crystal	symmetry	case	method	remark	result
YSc2N3	Cmcm	-1.5% uniaxial strain along [010]	r²SCAN	-	orientationally averaged effective hole mass (harmonic average) 0.363 m₀; strain energy per atom 0.841 meV/atom; uniaxial stress (tension positive) -1.163 GPa
Zn3SeTe2	No. 156	-	rSCAN	-	orientationally averaged effective hole mass (harmonic average) 0.240 m₀
ZrTi2GeO8	No. 3	under uniaxial strain of +3% in the [010] direction, other dimensions fixed	GLLB-SC	doubtful	orientationally averaged effective hole mass (harmonic average) 5.053 m₀
Mg3Zn5O8	No. 6	sheared by +2.25% between the [001] and [010] axes	PBEsol+D3	doubtful: the differences between the cells may be largely numerical noise or rounding	orientationally averaged effective hole mass (harmonic average) 0.777 m₀
Mg3Al2N4	No. 15	+1.2% [100] uniaxial strain	PBE	doubtful	orientationally averaged effective hole mass (harmonic average) 0.745 m₀
Sc2GaAlO6	No. 146	-	PBE	doubtful	orientationally averaged effective hole mass (harmonic average) 1.289 m₀
ilmenite MgSnO3	-	-1.5% (0001) biaxial strain, out-of-plane dimension fixed	PBEsol	-	orientationally averaged effective hole mass (harmonic average) 1.721 m₀; strain energy per atom 7.303 meV/atom; mean in-plane normal stress in the tension-positive convention -6.621 GPa
CdBr2	-	isolated sheet, with the lattice vectors of CdCl2	LDA	-	orientationally averaged effective hole mass (harmonic average) 0.656 m₀
Sn2Si2SO7	No. 8	-	r²SCAN	doubtful	orientationally averaged effective hole mass (harmonic average) 1.117 m₀
RbLaZr2O6	No. 38	-	PBE	-	orientationally averaged effective hole mass (harmonic average) 1.436 m₀
LaTaO4	No. 13	-	r²SCAN	-	orientationally averaged effective hole mass (harmonic average) 1.882 m₀
ScGa3O6	No. 8	biaxial ε∥ = +2%, (001) plane	PBEsol	doubtful	orientationally averaged effective hole mass (harmonic average) 2.533 m₀